We ran LAK on r2SCAN geometries on wz-CdSe (P6_3mc) with Ga substituting on 6.25% of the Cd sites, 1.1×10²¹ cm⁻³ (periodic impurity array (q = 0), undoped r2SCAN+rVV10 latt. params., w/o SOC) (remark: not checked against measurements) and found that its spectral weight kept by the unfolded band (at the Fermi surface) is 54 %, its share of the band on Ga (at the Fermi surface) is 25 % and its share of the band on the replaced atom before doping (at the Fermi surface) is 2.9 %.
We ran r2SCAN on BAs:Mg (F-43m, N_Mg = 5.7×10²⁰ cm⁻³, 1.56% of B sites) (periodic neutral impurities, r2SCAN lattice of the undoped host, spin-orbit coupling neglected) (remark: not checked against measurements) and found that its spectral weight kept by the unfolded band (at the Fermi surface) is 63 %, its share of the band on Mg (at the Fermi surface) is 2.3 % and its share of the band on the replaced atom before doping (at the Fermi surface) is 0.7 %.
We ran r2SCAN on r2SCAN+rVV10 geometries on Br-substituted 2H-WSe2 (P63/mmc, 1.56% of Se replaced, N_Br = 5.0×10²⁰ cm⁻³) (layered bulk, neutral dopants in a periodic supercell, undoped r2SCAN+rVV10 lattice parameters, without SOC) (remark: not checked against measurements) and found that its spectral weight kept by the unfolded band (at the Fermi surface) is 69 %, its share of the band on Br (at the Fermi surface) is 3.2 % and its share of the band on the replaced atom before doping (at the Fermi surface) is 0.4 %.
We ran HSE06 on r2SCAN geometries on wz-CdSe (P6_3mc) with In substituting on 6.25% of the Cd sites, 1.1×10²¹ cm⁻³ (periodic impurity array (q = 0), undoped r2SCAN+rVV10 latt. params., w/o SOC) (remark: not checked against measurements) and found that its spectral weight kept by the unfolded band (at the Fermi surface) is 58 %, its share of the band on In (at the Fermi surface) is 28 % and its share of the band on the replaced atom before doping (at the Fermi surface) is 2.8 %.